First-principles data

epitaxial Al0.25Ga0.75N on GaN(0001) with no misfit strain relaxation, Al atom (bonded to 3 N at 1.85 Å; 2.1 Å from the defect's centre; 1.2 Å into the Al0.25Ga0.75N from the interface at the N face (000-1) of GaN) at an N vacancy (charge +1; 0.9 Å into the GaN from the interface at the N face (000-1) of GaN) in a stack | r2SCAN ΔSCF on HSE06 geometries (remark: atoms' shifts narrowly missed their lab check; one small model of the interface; the alloy is an ordered stand-in; the frozen core made Al's shifts 12% off in test molecules) | core-level Al 2p binding-energy shift (relative to the mean line inside the Al0.25Ga0.75N without the defect) 0.76 eV
a-Al2O3-coated a-SiO2, Al atom (bonded to 4 O at 1.73 to 1.78 Å; 4.8 Å from the defect's centre; 0.9 Å into the amorphous Al2O3 from the interface) at interstitial H (charge -1; 0.5 Å into the amorphous Al2O3 from the interface) in a stack | PBEsol ΔSCF on HSE06 geometries (remark: atoms' shifts narrowly missed their lab check; one small model of the interface; includes a wider rearrangement of the stack; the frozen core made Al's shifts 12% off in test molecules; not converged with the cell's size) | core-level Al 2p binding-energy shift (relative to the same atom without the defect) -0.32 eV | initial-state part of the Al 2p shift (relative to the same atom without the defect) -0.31 eV
alpha-aluminum oxide, substitutional P on the Al site (P(Al)), charge +2, atom: Al with 6 O at 1.81 to 2.24 Å, 3.6 Å from the defect | HSE06 ΔSCF on r2SCAN geometries (remark: such values missed their lab check, which had only other elements) | core-level Al 2p binding-energy shift (relative to the perfect crystal) 0.84 eV
Al2O3 on (0001) Al0.25Ga0.75N, Al atom (bonded to 4 O at 1.78 to 1.88 Å; 2.0 Å from the defect's centre; 4.9 Å into the amorphous Al2O3 from the interface at the Ga face (0001) of Al0.25Ga0.75N) at an O vacancy (charge 0; 3.9 Å into the amorphous Al2O3 from the interface at the N face (000-1) of Al0.25Ga0.75N) in a stack | HSE06 ΔSCF (remark: atoms' shifts narrowly missed their lab check; one small model of the interface; the glass has partly ordered; the frozen core made Al's shifts 12% off in test molecules) | core-level Al 2p binding-energy shift (relative to the same atom without the defect) -0.21 eV
Al2O3 on gallium-terminated (001) GaSb, Al atom (bonded to 4 O at 1.71 to 1.81 Å; 1.9 Å into the amorphous Al2O3 from the interface) in a stack | HSE06 ΔSCF (remark: atoms' shifts narrowly missed their lab check; one small model of the interface; the frozen core made Al's shifts 12% off in test molecules) | core-level Al 2p binding-energy shift (relative to the mean line inside the amorphous Al2O3) -0.72 eV
w-aluminum nitride, C interstitial (C(i)), charge +4, atom: Al with 4 N at 1.79 to 1.96 Å and 1 C at 2.20 Å, 2.2 Å from the defect | r2SCAN ΔSCF (remark: such values missed their lab check, which had only other elements) | core-level Al 2p binding-energy shift (relative to the perfect crystal) 2.67 eV | initial-state part of the Al 2p shift (relative to the perfect crystal) 2.67 eV | final-state (screening) part of the Al 2p shift (relative to the perfect crystal) 0.00 eV
rhombohedral LaAlO3 (R-3c), N on O's site, charge +3, atom: Al with 4 O at 1.72 to 1.96 Å and 1 N at 1.83 Å, 1.8 Å from the defect | PBEsol ΔSCF on r2SCAN geometries (remark: such values missed their lab check, which had only other elements) | core-level Al 2p binding-energy shift (relative to the perfect crystal) 0.19 eV
diamond cubic silicon (Fd-3m), Al interstitial (Al(i)), charge +1, atom: Al with 10 Si at 2.48 to 2.77 Å, part of the defect | PBEsol ΔSCF on r2SCAN geometries (remark: such values missed their lab check, which had only other elements; one k-point can split like atoms by about 0.3 eV) | core-level Al 2p binding-energy shift (relative to Al on Si's site at charge -1) 1.89 eV
amorphous Al2O3 layer contacted on both sides by Pt(111), Al atom (bonded to 5 O at 1.81 to 2.02 Å; 3.9 Å into the amorphous Al2O3 from the electrode's outer plane) in a stack | r2SCAN ΔSCF (remark: atoms' shifts narrowly missed their lab check; one small model of the interface; the shift's zero is unsure by a few tenths of an eV; the frozen core made Al's shifts 12% off in test molecules) | core-level Al 2p binding-energy shift (relative to the mean line 3 to 5.5 Å from the metal in the amorphous Al2O3) 0.24 eV
a-Al2O3 between two TiN(001) contacts, Al atom (bonded to 4 O at 1.86 to 1.99 Å and 1 N at 1.92 Å; 2.1 Å into the amorphous Al2O3 from the electrode's outer plane) in a stack | PBEsol ΔSCF on r2SCAN geometries (remark: atoms' shifts narrowly missed their lab check; one small model of the interface; the stack has a lower, rebuilt form; the shift's zero is unsure by a few tenths of an eV; the frozen core made Al's shifts 12% off in test molecules) | core-level Al 2p binding-energy shift (relative to the mean line 3 to 5.5 Å from the metal in the amorphous Al2O3) -0.20 eV | initial-state part of the Al 2p shift (relative to the mean line 3 to 5.5 Å from the metal in the amorphous Al2O3) 0.35 eV | final-state (screening) part of the Al 2p shift (relative to the mean line 3 to 5.5 Å from the metal in the amorphous Al2O3) -0.55 eV
Al2O3 on As-terminated GaAs(001), Al atom (bonded to 4 O at 1.73 to 1.85 Å; 1.9 Å into the amorphous Al2O3 from the interface) in a stack | r2SCAN ΔSCF on HSE06 geometries (remark: atoms' shifts narrowly missed their lab check; one small model of the interface; the frozen core made Al's shifts 12% off in test molecules) | core-level Al 2p binding-energy shift (relative to the mean line inside the amorphous Al2O3) -0.36 eV
a-Al2O3/bixbyite In2O3(001), Al atom (bonded to 6 O at 1.83 to 2.16 Å; 4.4 Å into the amorphous Al2O3 from the interface) in a stack | r2SCAN ΔSCF on HSE06 geometries (remark: atoms' shifts narrowly missed their lab check; one small model of the interface; the frozen core made Al's shifts 12% off in test molecules) | core-level Al 2p binding-energy shift (relative to the mean line inside the amorphous Al2O3) 0.36 eV
a-HfO2 between two Ti3AlC(001) contacts, Al atom (bonded to 7 Ti at 2.64 to 2.84 Å, 1 Al at 2.83 Å and 1 Hf at 3.12 Å; bonded to the added Al; in the electrode's outer plane) at Al on Ti's site (in the electrode's outer plane) in a stack | r2SCAN ΔSCF (remark: atoms' shifts narrowly missed their lab check; one small model of the interface; the stack's own moments are left out; the frozen core made Al's shifts 12% off in test molecules) | core-level Al 2p binding-energy shift (relative to the same atom without the defect) 0.10 eV
InGaZnO4 (P2/m), Al on Ga's site next to Sn on Ga's site, Ga and Zn ordered in rows, charge +1, atom: Al with 5 O at 1.80 to 2.09 Å, part of the defect | PBEsol ΔSCF on r2SCAN geometries (remark: such values missed their lab check, which had only other elements) | core-level Al 2p binding-energy shift (relative to Al on Ga's site at charge 0) 0.34 eV
(001)Ge/Al2O3 structure, Al atom (bonded to 4 O at 1.69 to 1.84 Å; 1.6 Å into the amorphous Al2O3 from the interface) in a stack | HSE06 ΔSCF (remark: atoms' shifts narrowly missed their lab check; one small model of the interface; the frozen core made Al's shifts 12% off in test molecules) | core-level Al 2p binding-energy shift (relative to the mean line inside the amorphous Al2O3) -0.63 eV
non-crystalline Al2O3 on the (-201) plane of beta-phase Ga2O3, Al atom (bonded to 6 O at 1.85 to 2.02 Å; at the interface) in a stack | r2SCAN ΔSCF on HSE06 geometries (remark: atoms' shifts narrowly missed their lab check; one small model of the interface; the glass has partly ordered; the frozen core made Al's shifts 12% off in test molecules) | core-level Al 2p binding-energy shift (relative to the mean line inside the amorphous Al2O3) 0.40 eV
Al2O3 on As-terminated In0.5Ga0.5As(001), Al atom (bonded to 4 O at 1.77 to 1.78 Å; 4.5 Å into the amorphous Al2O3 from the interface) in a stack | HSE06 ΔSCF (remark: atoms' shifts narrowly missed their lab check; one small model of the interface; the alloy is an ordered stand-in; the frozen core made Al's shifts 12% off in test molecules) | core-level Al 2p binding-energy shift (relative to the mean line inside the amorphous Al2O3) 0.20 eV
monolayer WSe2 capped with amorphous Al2O3, Al atom (bonded to 4 O at 1.69 to 1.78 Å; 6.1 Å into the amorphous Al2O3 from the interface) in a stack | r2SCAN ΔSCF on HSE06+D3(BJ) geometries (remark: atoms' shifts narrowly missed their lab check; one small model of the interface; the frozen core made Al's shifts 12% off in test molecules) | core-level Al 2p binding-energy shift (relative to the mean line inside the amorphous Al2O3) -0.21 eV
anatase TiO2 (I41/amd), Al on Ti's site next to F on O's site, charge 0, atom: Al with 5 O at 1.85 to 1.90 Å and 1 F at 1.91 Å, part of the defect | PBEsol ΔSCF on r2SCAN geometries (remark: such values missed their lab check, which had only other elements) | core-level Al 2p binding-energy shift (relative to Al on Ti's site at charge -1) 0.22 eV
monoclinic zirconium dioxide, defect pair of substitutional Al on the Zr site and a F interstitial (Al(Zr)–F(i)), charge -2, on the O site with 3 Zr at 2.05 to 2.16 Å, atom: Al with 5 O at 1.83 to 2.14 Å, part of the defect | r2SCAN ΔSCF (remark: such values missed their lab check, which had only other elements) | core-level Al 2p binding-energy shift (relative to Al on Zr's site at charge -1) -0.19 eV | initial-state part of the Al 2p shift (relative to Al on Zr's site at charge -1) -0.24 eV | final-state (screening) part of the Al 2p shift (relative to Al on Zr's site at charge -1) 0.05 eV
Si3N4 on the polar faces of Al0.25Ga0.75N, Al atom (bonded to 3 N at 1.92 to 1.93 Å; 0.0 Å from the defect's centre; 0.7 Å into the Al0.25Ga0.75N from the interface at the metal face (0001) of Al0.25Ga0.75N) at an Al dangling bond (backed by three N) (charge 0; spin moment 1 μB; 0.7 Å into the Al0.25Ga0.75N from the interface at the metal face (0001) of Al0.25Ga0.75N) in a stack | HSE06 ΔSCF (remark: atoms' shifts narrowly missed their lab check; one small model of the interface; the mean of any spin-split line; the frozen core made Al's shifts 12% off in test molecules) | core-level Al 2p binding-energy shift (relative to the mean line inside the Al0.25Ga0.75N without the defect) -0.15 eV
Al2O3 on Si(001), Al atom (bonded to 4 O at 1.75 to 1.79 Å; 7.2 Å into the amorphous Al2O3 from the interface) in a stack | HSE06 ΔSCF (remark: atoms' shifts narrowly missed their lab check; one small model of the interface; the frozen core made Al's shifts 12% off in test molecules) | core-level Al 2p binding-energy shift (relative to the mean line inside the amorphous Al2O3) -0.10 eV
α-quartz silica (P3221), defect pair of substitutional Al on the Si site and substitutional F on the O site (Al(Si)–F(O)), charge 0, atom: Al with 3 O at 1.68 to 1.70 Å and 1 F at 1.89 Å, part of the defect | PBEsol ΔSCF on r2SCAN geometries (remark: such values missed their lab check, which had only other elements) | core-level Al 2p binding-energy shift (relative to Al on Si's site at charge -1) 2.09 eV
a-Al2O3-coated a-In3GaZn2O8, Al atom (bonded to 5 O at 1.82 to 2.06 Å; 2.3 Å from the defect's centre; 5.5 Å into the amorphous Al2O3 from the interface) at an O vacancy (charge +2; 4.2 Å into the amorphous Al2O3 from the interface) in a stack | r2SCAN ΔSCF on HSE06 geometries (remark: atoms' shifts narrowly missed their lab check; one small model of the interface; includes a wider rearrangement of the stack; the frozen core made Al's shifts 12% off in test molecules) | core-level Al 2p binding-energy shift (relative to the same atom without the defect) 0.70 eV